Simulation summary

| Compound | Functional | Remark | Computed slab bandgap [eV] |
|---|---|---|---|
| a-SiO2/largely crystalline HfO2 with a mixed MgO_x–SrO_x layer (75% Mg, 25% Sr) | r²SCAN with HSE06's opening | a learned potential made the glass | 4.862 |
| SiO2(amorphous)/HfO2(largely crystalline) with a layer of 50% Pa–50% Ti mixed oxide containing 3.6×10¹⁴ cations/cm² | r²SCAN with HSE06's opening | a learned potential made the glass; this method failed its lab check | 4.368 |
| amorphous SiO2/largely crystalline HfO2 with an oxide layer of 75% Lu and 25% P | r²SCAN with HSE06's opening | a learned potential made the glass | 4.874 |
| a-SiO2/largely crystalline HfO2 with a mixed ScO_x–YO_x layer (75% Sc, 25% Y) | r²SCAN with HSE06's opening | a learned potential made the glass | 5.037 |
| a-SiO2/largely crystalline HfO2 with a mixed AcO_x–GdO_x layer (75% Ac, 25% Gd) | r²SCAN with HSE06's opening | a learned potential made the glass; 4f levels left out | 4.848 |
| SiO2(amorphous)/HfO2(largely crystalline) with a layer of 50% B–50% Pa mixed oxide containing 3.6×10¹⁴ cations/cm² | r²SCAN with HSE06's opening | a learned potential made the glass; this method failed its lab check | 4.313 |
| a-SiO2/largely crystalline HfO2 with a mixed PmO_x–EuO_x layer (75% Pm, 25% Eu) | r²SCAN with HSE06's opening | a learned potential made the glass; 4f levels left out | 5.013 |
| a-SiO2/largely crystalline HfO2 with a mixed GeO_x–LaO_x layer (50% Ge, 50% La) | r²SCAN with HSE06's opening | a learned potential made the glass | 4.886 |
| a-SiO2/largely crystalline HfO2 with a mixed AcO_x–LuO_x layer (75% Ac, 25% Lu) | r²SCAN with HSE06's opening | a learned potential made the glass | 4.730 |
| a-SiO2/largely crystalline HfO2 with a mixed BaO_x–CaO_x layer (75% Ba, 25% Ca) | r²SCAN with HSE06's opening | a learned potential made the glass | 4.678 |
| amorphous SiO2/largely crystalline HfO2 with an oxide layer of 75% Ti and 25% V | r²SCAN with HSE06's opening | a learned potential made the glass | 3.489 |
| a-SiO2/largely crystalline HfO2 with a mixed YbO_x–InO_x layer (75% Yb, 25% In) | r²SCAN with HSE06's opening | a learned potential made the glass; 4f levels left out | 4.523 |
| a-SiO2/largely crystalline HfO2 with a mixed TbO_x–CaO_x layer (75% Tb, 25% Ca) | r²SCAN with HSE06's opening | a learned potential made the glass; 4f levels left out | 4.911 |
| a-SiO2/largely crystalline HfO2 with a mixed SrO_x–AlO_x layer (75% Sr, 25% Al) | r²SCAN with HSE06's opening | a learned potential made the glass | 4.730 |
| a-SiO2/largely crystalline HfO2 with a mixed AlO_x–TaO_x layer (50% Al, 50% Ta) | r²SCAN with HSE06's opening | a learned potential made the glass | 4.883 |
| amorphous SiO2/largely crystalline HfO2 with an oxide layer of 50% Sc and 50% V | r²SCAN with HSE06's opening | a learned potential made the glass | 3.226 |
| a-SiO2/largely crystalline HfO2 with a mixed TiO_x–SrO_x layer (75% Ti, 25% Sr) | r²SCAN with HSE06's opening | a learned potential made the glass | 4.194 |
| a-SiO2/largely crystalline HfO2 with a mixed VO_x–ZrO_x layer (75% V, 25% Zr) | r²SCAN with HSE06's opening | a learned potential made the glass | 3.131 |
| a-SiO2/largely crystalline HfO2 with a mixed GaO_x–EuO_x layer (75% Ga, 25% Eu) | r²SCAN with HSE06's opening | a learned potential made the glass; 4f levels left out | 4.835 |
| amorphous SiO2/largely crystalline HfO2 with an oxide layer of 75% Ce and 25% Dy | r²SCAN with HSE06's opening | a learned potential made the glass; 4f levels left out | 2.756 |
| a-SiO2/largely crystalline HfO2 stack with a dipole layer of MoO_x | r²SCAN with HSE06's opening | a learned potential made the glass | 2.986 |
| amorphous SiO2/largely crystalline HfO2 with an oxide layer of 75% Gd and 25% Dy | r²SCAN with HSE06's opening | a learned potential made the glass; 4f levels left out | 4.903 |
| a-SiO2/largely crystalline HfO2 with a mixed TiO_x–SnO_x layer (75% Ti, 25% Sn) | r²SCAN with HSE06's opening | a learned potential made the glass | 3.920 |
| amorphous SiO2/largely crystalline HfO2 with an oxide layer of 75% Sc and 25% Ta | r²SCAN with HSE06's opening | a learned potential made the glass | 4.920 |